Simulation summary

r2SCAN+rVV10 predicts that La5AgSe8 in I-4 has a net magnetization of 0.00 μB/atom. r2SCAN meta-GGA gives Ag2S3 in Fdd2 a net magnetization of 0.00 μB/atom. r2SCAN meta-GGA predicts that FeCoB<sub>2</sub> in Pmn2<sub>1</sub> has a net magnetization of 0.33 μB/atom. r2SCAN meta-GGA predicts that Fe8Co in I4/mmm has a net magnetization of 2.56 μB/atom. r2SCAN meta-GGA predicts that Cu4Ga in I4/m has a net magnetization of 0.00 μB/atom. r2SCAN meta-GGA predicts that CaThV<sub>2</sub>O<sub>8</sub> in I-4m2 has a net magnetization of 0.00 μB/atom. HSE06 hybrid DFT predicts that SrYCuTe3 in Cmcm has a net magnetization of 0.00 μB/atom. r2SCAN meta-GGA predicts that Cr<sub>3</sub>AlC<sub>2</sub> in P-6m2 has a net magnetization of 0.93 μB/atom. r2SCAN meta-GGA predicts that Ti<sub>6</sub>CN<sub>2</sub> in C2/m has a net magnetization of 0.00 μB/atom. r2SCAN meta-GGA gives kesterite Ag2GeS4Zn a net magnetization of 0.00 μB/atom. r2SCAN+rVV10 predicts that CdGa<sub>4</sub>Sb<sub>4</sub>Se in R3m has a net magnetization of 0.00 μB/atom. HSEsol predicts that Ag<sub>8</sub>Cd<sub>16</sub>Al<sub>7</sub>SbS<sub>32</sub> in I-42m has a net magnetization of 0.00 μB/atom. HSE06 hybrid DFT gives Zn<sub>7</sub>Ni<sub>8</sub>SnO<sub>16</sub> in R-3m a net magnetization of 0.00 μB/atom. vdW-DF-cx gives ZrFeP in Pnma a net magnetization of 0.00 μB/atom. r2SCAN+D4 predicts that Ge2Se in Cmcm has a net magnetization of 0.00 μB/atom. r2SCAN meta-GGA predicts that Fe<sub>2</sub>Zn<sub>5</sub> in R-3m (remark: the magnetic order is undecided) has a net magnetization of 0.77 μB/atom.